First-principles data

When the ligand transfer F* + Si(CH3)4 → CH3* + SiF(CH3)3, which hands CH3 to a top Si atom (originally bonded to 3 O and 1 F) on amorphous SiO2 with 4.1 F per nm² (1.45 nm² cell) is calculated with ωB97M-V//r²SCAN+rVV10 with a CCSD(T) cluster correction (remark: r2SCAN+rVV10 missed its lab check on barriers; one patch of a glass that a learned potential made), the intrinsic activation energy (relative to the adsorbed reactant) is 2.85 eV, the transition state energy with respect to the separated reactants is 2.34 eV, the E_TS − E_products(ads) is 2.89 eV and the max_(i<j) (E_j − E_i) along the reaction path, including desorption is 2.85 eV. We ran rev-vdW-DF2//r²SCAN+rVV10 on the etch step (*Si)2SiCl2 + HCl(g) → (*Si)SiCl3 + *SiH (HCl breaking the Si-Si back bond; once the site has reacted with 1 HCl) on Si(100)-(2×1), with one H on each dimer atom (1.18 nm² cell) (remark: r2SCAN+rVV10 missed its lab check on barriers; a higher saddle may lie on the way; a lower path may exist; other bonds change too) and found that its intrinsic activation energy (relative to the adsorbed reactant) is 1.73 eV, its transition state energy with respect to the separated reactants is 1.55 eV and its reverse barrier height referenced to an intermediate is 1.27 eV. We ran RPBE//r²SCAN+rVV10 on the etch step (*N)2SiF2 + CHF3(g) → (*N)SiF3 + *N(CHF2) (CHF3 breaking the Si-N back bond; once the site has reacted with 1 HF) on amorphous Si3N4 with 4.3 F and 4.3 NH per nm² (at the Si that starts bonded to F at 1.58, F at 1.58, N at 1.72 and N at 1.74 Å, whose 1.72 Å bond breaks, 1.16 nm² cell) (remark: r2SCAN+rVV10 missed its lab check on barriers; its edge-sharing tetrahedra may be unusually reactive; one patch of a glass that a learned potential made; one site of one small amorphous model; the surface is metastable, as it has a lower form) and found that its energy barrier from the adsorbed reactants to the transition state is 3.14 eV, its TS energy relative to isolated reactants is 3.18 eV, its reverse activation energy is 3.16 eV and its overall reaction barrier, taken as the greatest climb from any state to one after it is 3.18 eV. When the reaction SiH2Cl2(g) → SiH2Cl* + Cl* (dissociative adsorption; SiH2Cl goes to the Ge atom and Cl to the Si atom) at the two atoms of one dimer (bare Ge and bare Si) on otherwise H-covered Ge(001) with a (2×1) reconstruction (2.56 nm² supercell) is calculated with HSE06-D3(BJ)//r²SCAN+rVV10 with a ωB97M-V cluster correction (remark: r2SCAN+rVV10 missed its lab check on barriers; a barrierless path may exist), the activation barrier from the adsorbed state is 0.19 eV, the E_TS relative to separated reactants is -0.31 eV, the reverse activation energy is 1.81 eV and the effective energy barrier (largest climb from any state to any later state on the path) is 0.19 eV.